Calculated properties

IrZnGa [Fdd2]
functional: DFT (r2SCAN)
energy of formation: -0.39 eV/atom

hexagonal Ba₅As₃H [P6₃/mcm, #193]
functional: r2SCAN+rVV10
energy of formation: -1.27 eV/atom

hexagonal intermetallic Pt₃Sn₂Bi₂ [P6₃/mmc, #194]
functional: DFT (r2SCAN)
energy of formation: -0.41 eV/atom

tetragonal barium zirconium oxide Ba₂Zr₅O₉ [P4/mmm, #123]
functional: DFT (r2SCAN)
energy of formation: -3.22 eV/atom

tetragonal calcium antimonide Ca₂Sb [I4/mmm, #139]
functional: r2SCAN+rVV10
energy of formation: -1.07 eV/atom

monoclinic sodium copper iron fluoride NaCuFeF₆ [C2/c, #15]
functional: DFT (PBE)
energy of formation: -2.06 eV/atom

Gd3C2F [P-3m1]
functional: DFT (r2SCAN)
energy of formation: -1.25 eV/atom

cubic cerium cobalt arsenide Ce₃Co₃As₄ [I4̄3d, #220]
functional: DFT (PBE)
energy of formation: -0.84 eV/atom

cubic sodium thallium iron fluoride NaTl₂FeF₆ [Fm3̄m, #225]
functional: r2SCAN+U
energy of formation: -2.50 eV/atom

NiS2 [Pnnm]
functional: DFT (r2SCAN)
energy of formation: -0.42 eV/atom
measured: NiS2 (Pa-3): formation enthalpy = -131.4 kJ/mol (298 K)

orthorhombic magnesium sulfide MgS [Cmcm, #63]
functional: DFT (r2SCAN)
energy of formation: -1.63 eV/atom
measured: MgS (Fm-3m): formation enthalpy = -347 kJ/mol (298 K)

rhombohedral intermetallic LaGd₂Pt₂ [R3̄, #148]
functional: DFT (r2SCAN)
energy of formation: -1.03 eV/atom